Calculations on Mo3S2SeTe3 (Cm) with r2SCAN+rVV10+SOC (remark: doubtful) yield an average electron effective mass of 0.60 mₑ.